DFT results

At the HSEsol level, Sr₂Ni₃RuGe₄ [C222] (remark: doubtful: the cell and its end members may not have kept one structure) shows a ΔE_mix vs. I4/mmm SrRu₂Ge₂ and I4/mmm SrNi₂Ge₂ of -8.524 meV/atom. At the HSE06 level, SrNiRuGe₂ [F222] (remark: doubtful: the cell and its end members may not have kept one structure) shows a ΔE_mix vs. I4/mmm SrRu₂Ge₂ and I4/mmm SrNi₂Ge₂ of -12.08 meV/atom.